Simulation summary

Within transition-state theory with Eckart tunneling on PW6B95-D3(BJ)//ωB97X-D3(BJ), WH(O)F$_3$ + BH$_3$ → WH$_2$(O)F$_2$ + BH$_2$F (gas-phase ligand exchange) (remark: not checked against measurements; in ωB97M-V at 300 °C it's limited by collisions, so only an upper bound; overstated, as the saddle lies below the reactants) is found to have a log10 k$_{HPL}$ at 100 °C (k in cm³/molecule/s) of -9.2, a log10 k$_{HPL}$ at 200 °C (k in cm³/molecule/s) of -9.2, a log10 k$_{HPL}$ at 300 °C (k in cm³/molecule/s) of -9.2 and a log10 k$_{HPL}$ at 400 °C (k in cm³/molecule/s) of -9.3.

Within transition-state theory with Eckart tunneling on r²SCAN-D4//ωB97X-D3(BJ), the gas-phase ligand transfer SiH[N(CH$_3$)$_2$]3 + SiH$_2$Cl$_2$ → SiHCl[N(CH$_3$)$_2$]2 + SiH$_2$ClN(CH$_3$)$_2$ (remark: not checked against measurements; part of the path wasn't followed, so the barrier may be higher) is found to have a log10 k$_{HPL}$ at 100 °C (k in cm³/molecule/s) of -22.7, a log10 k$_{HPL}$ at 200 °C (k in cm³/molecule/s) of -21.3, a log10 k$_{HPL}$ at 300 °C (k in cm³/molecule/s) of -20.4 and a log10 k$_{HPL}$ at 400 °C (k in cm³/molecule/s) of -19.7.

the homogeneous gas-phase protolytic reaction between Al(C$_2$H$_5$)(OH)$_2$ and H$_2$O producing Al(OH)$_3$ and C$_2$H$_6$ was studied in transition-state theory with Eckart tunneling on PBE0-D3(BJ)//ωB97X-D3(BJ) (remark: the same calculation in ωB97M-V missed its lab check on rates), where its log10 k$_{HPL}$ at 100 °C (k in cm³/molecule/s) equals -12.2, its log10 k$_{HPL}$ at 200 °C (k in cm³/molecule/s) equals -12.4, its log10 k$_{HPL}$ at 300 °C (k in cm³/molecule/s) equals -12.5 and its log10 k$_{HPL}$ at 400 °C (k in cm³/molecule/s) equals -12.5.

gas-phase ligand exchange between RhCl3 and GeH4 to form RhHCl2 and GeH3Cl was studied in transition-state theory with Eckart tunneling on PW6B95-D3(BJ)//ωB97X-D3(BJ) (remark: not checked against measurements; in ωB97M-V at 300 °C it's limited by collisions, so only an upper bound; a ground state's spin is unsure; needs a change of spin, so may be far slower; another path, which needs no crossing of spins, may set the rate; overstated, as the saddle lies below the reactants), where its decadic logarithm of the infinite-pressure rate coefficient in cm³ s⁻¹ molecule⁻¹ for the triplet route at 100 °C equals -9.5, its decadic logarithm of the infinite-pressure rate coefficient in cm³ s⁻¹ molecule⁻¹ for the triplet route at 200 °C equals -9.5, its decadic logarithm of the infinite-pressure rate coefficient in cm³ s⁻¹ molecule⁻¹ for the triplet route at 300 °C equals -9.5 and its decadic logarithm of the infinite-pressure rate coefficient in cm³ s⁻¹ molecule⁻¹ for the triplet route at 400 °C equals -9.6.

the gas-phase oxidative addition Ir(hfac)(CO)2 + H2O → IrH(hfac)(OH)(CO)2 (hfac: hexafluoroacetylacetonate) was studied in transition-state theory with Eckart tunneling on r²SCAN-D4//ωB97X-D3(BJ) (remark: the same calculation in ωB97M-V missed its lab check on rates; may be far slower at low pressure), where its log10 k$_{HPL}$ at 100 °C (k in cm³/molecule/s) equals -32.0, its log10 k$_{HPL}$ at 200 °C (k in cm³/molecule/s) equals -28.2, its log10 k$_{HPL}$ at 300 °C (k in cm³/molecule/s) equals -25.6 and its log10 k$_{HPL}$ at 400 °C (k in cm³/molecule/s) equals -23.7.

Within transition-state theory with Eckart tunneling on r²SCAN-D4//ωB97X-D3(BJ), the gas-phase reaction between Si(CH$_3$)$_4$ and SiCl$_2$ yielding the insertion product CH$_3$Si(CH$_3$)$_2$SiCl$_2$CH$_3$ (remark: the same calculation in ωB97M-V missed its lab check on rates; may be far slower at low pressure) is found to have a log10 k$_{HPL}$ at 100 °C (k in cm³/molecule/s) of -27.4, a log10 k$_{HPL}$ at 200 °C (k in cm³/molecule/s) of -24.8, a log10 k$_{HPL}$ at 300 °C (k in cm³/molecule/s) of -23.0 and a log10 k$_{HPL}$ at 400 °C (k in cm³/molecule/s) of -21.8.

the homogeneous gas-phase protolytic reaction between SiH(OCH$_3$)$_3$ and H$_2$ producing SiH$_2$(OCH$_3$)$_2$ and CH$_3$OH was studied in transition-state theory with Eckart tunneling on PW6B95-D3(BJ)//ωB97X-D3(BJ) (remark: the same calculation in ωB97M-V missed its lab check on rates), where its log10 k$_{HPL}$ at 100 °C (k in cm³/molecule/s) equals -42.7, its log10 k$_{HPL}$ at 200 °C (k in cm³/molecule/s) equals -36.4, its log10 k$_{HPL}$ at 300 °C (k in cm³/molecule/s) equals -32.2 and its log10 k$_{HPL}$ at 400 °C (k in cm³/molecule/s) equals -29.3.

Within transition-state theory with Eckart tunneling on r²SCAN-D4//ωB97X-D3(BJ), the gas-phase protolysis Ni(EtCp)2 + N2H4 → Ni(NH2NH)(EtCp) + EtCpH (EtCpH: 1-ethylcyclopentadiene) (remark: the same calculation in ωB97M-V missed its lab check on rates; needs a change of spin, so may be far slower) is found to have a decadic logarithm of the infinite-pressure rate coefficient in cm³ s⁻¹ molecule⁻¹ for the triplet route at 100 °C of -30.0, a decadic logarithm of the infinite-pressure rate coefficient in cm³ s⁻¹ molecule⁻¹ for the triplet route at 200 °C of -26.8, a decadic logarithm of the infinite-pressure rate coefficient in cm³ s⁻¹ molecule⁻¹ for the triplet route at 300 °C of -24.7 and a decadic logarithm of the infinite-pressure rate coefficient in cm³ s⁻¹ molecule⁻¹ for the triplet route at 400 °C of -23.1.

HfF$_4$ + SiCl$_4$ → HfClF$_3$ + SiCl$_3$F (gas-phase ligand exchange) was studied in transition-state theory with Eckart tunneling on r²SCAN-D4//ωB97X-D3(BJ) (remark: not checked against measurements; part of the path wasn't followed, so the barrier may be higher), where its log10 k$_{HPL}$ at 100 °C (k in cm³/molecule/s) equals -21.0, its log10 k$_{HPL}$ at 200 °C (k in cm³/molecule/s) equals -19.6, its log10 k$_{HPL}$ at 300 °C (k in cm³/molecule/s) equals -18.7 and its log10 k$_{HPL}$ at 400 °C (k in cm³/molecule/s) equals -18.1.

Within transition-state theory with Eckart tunneling on r²SCAN-D4//ωB97X-D3(BJ), Pt(CH$_3$)$_2$F$_4$ + Al(CH$_3$)$_3$ → Pt(CH$_3$)$_3$F$_3$ + Al(CH$_3$)$_2$F (gas-phase ligand exchange) (remark: not checked against measurements; the pair may be trapped as a complex) is found to have a log10 k$_{HPL}$ at 100 °C (k in cm³/molecule/s) of -18.9, a log10 k$_{HPL}$ at 200 °C (k in cm³/molecule/s) of -18.3, a log10 k$_{HPL}$ at 300 °C (k in cm³/molecule/s) of -17.9 and a log10 k$_{HPL}$ at 400 °C (k in cm³/molecule/s) of -17.5.

the gas-phase reaction between GeH$_4$ and SiHCl yielding the insertion product GeH$_3$SiH$_2$Cl was studied in transition-state theory with Eckart tunneling on CCSD(T)//ωB97X-D3(BJ) (remark: the same calculation in ωB97M-V missed its lab check on rates; a lower saddle may exist; may be far slower at low pressure; its basis overbinds saddles with such heavy atoms, so the barrier is probably too low), where its log10 k$_{HPL}$ at 100 °C (k in cm³/molecule/s) equals -15.6, its log10 k$_{HPL}$ at 200 °C (k in cm³/molecule/s) equals -15.0, its log10 k$_{HPL}$ at 300 °C (k in cm³/molecule/s) equals -14.6 and its log10 k$_{HPL}$ at 400 °C (k in cm³/molecule/s) equals -14.3.

the gas-phase silylation W((CH3)3CN)2(N(CH3)2)2 + Si2H6 → W((CH3)3CN)2(N(CH3)2)(SiH3) + SiH3N(CH3)2 was studied in transition-state theory with Eckart tunneling on PBE0-D3(BJ)//ωB97X-D3(BJ) (remark: not checked against measurements), where its log10 k$_{HPL}$ at 100 °C (k in cm³/molecule/s) equals -27.2, its log10 k$_{HPL}$ at 200 °C (k in cm³/molecule/s) equals -25.0, its log10 k$_{HPL}$ at 300 °C (k in cm³/molecule/s) equals -23.5 and its log10 k$_{HPL}$ at 400 °C (k in cm³/molecule/s) equals -22.5.

Within transition-state theory with Eckart tunneling on PW6B95-D3(BJ)//ωB97X-D3(BJ), CuCl + GeH$_4$ → CuH + GeH$_3$Cl (gas-phase ligand exchange) (remark: not checked against measurements) is found to have a log10 k$_{HPL}$ at 100 °C (k in cm³/molecule/s) of -16.6, a log10 k$_{HPL}$ at 200 °C (k in cm³/molecule/s) of -15.0, a log10 k$_{HPL}$ at 300 °C (k in cm³/molecule/s) of -14.2 and a log10 k$_{HPL}$ at 400 °C (k in cm³/molecule/s) of -13.7.

the homogeneous gas-phase protolytic reaction between Ta(CH$_3$O)$_5$ and HI producing Ta(CH$_3$O)$_4$I and CH$_3$OH was studied in transition-state theory with Eckart tunneling on r²SCAN-D4//ωB97X-D3(BJ) (remark: the same calculation in ωB97M-V missed its lab check on rates; a lower saddle may exist; overstated, as the saddle lies below the reactants), where its log10 k$_{HPL}$ at 100 °C (k in cm³/molecule/s) equals -11.0, its log10 k$_{HPL}$ at 200 °C (k in cm³/molecule/s) equals -11.6, its log10 k$_{HPL}$ at 300 °C (k in cm³/molecule/s) equals -12.0 and its log10 k$_{HPL}$ at 400 °C (k in cm³/molecule/s) equals -12.3.

Within transition-state theory with Eckart tunneling on ωB97M-V//ωB97X-D3(BJ), the gas-phase oxidative addition Mo(EtCp)2 + Si2H6 → Mo(EtCp)2(SiH3)2 (remark: this method missed its lab check on rates; needs a change of spin, so may be far slower; may be far slower at low pressure; a path in another spin may be far faster) is found to have a decadic logarithm of the infinite-pressure rate coefficient in cm³ s⁻¹ molecule⁻¹ for the triplet route at 100 °C of -21.9, a decadic logarithm of the infinite-pressure rate coefficient in cm³ s⁻¹ molecule⁻¹ for the triplet route at 200 °C of -20.5, a decadic logarithm of the infinite-pressure rate coefficient in cm³ s⁻¹ molecule⁻¹ for the triplet route at 300 °C of -19.5 and a decadic logarithm of the infinite-pressure rate coefficient in cm³ s⁻¹ molecule⁻¹ for the triplet route at 400 °C of -18.8.

Within transition-state theory with Eckart tunneling on PW6B95-D3(BJ)//ωB97X-D3(BJ), the gas-phase oxidative addition Pt(CH3)2(cod) + Cl2 → Pt(CH3)2(cod)Cl2 (cod: 1,5-cyclooctadiene) (remark: the same calculation in ωB97M-V missed its lab check on rates; may be far slower at low pressure) is found to have a log10 k$_{HPL}$ at 100 °C (k in cm³/molecule/s) of -25.9, a log10 k$_{HPL}$ at 200 °C (k in cm³/molecule/s) of -23.3, a log10 k$_{HPL}$ at 300 °C (k in cm³/molecule/s) of -21.6 and a log10 k$_{HPL}$ at 400 °C (k in cm³/molecule/s) of -20.4.